Simulation summary

## AgInMg2Se4 (Cm), (11-1) slab
r²SCAN+rVV10 results
surface formation energy: 0.50 J m-2

## lead selenide (PbSe) (I41/amd)
HSE results
calculated Eg: 1.34 eV
lab value: PbSe (cubic, Fm-3m): band gap = 0.28 eV

## AsNbO4 (Pna21)
r²SCAN results
mean atomic volume: 13.4 Å3/atom

## Bi2InO6 (P42/mnm)
r²SCAN+rVV10, for the best-conducting or the mean polarisation results
lowest plasmon energy (best-conducting or mean polarization): 1.17 eV